First-principles data

HfGeO4 (Cmmm), (100) surface, 13.1 Å film by optB88-vdW (remark: doubtful: it includes the strain energy of another functional's geometry) => specific surface energy 1.06 J/m²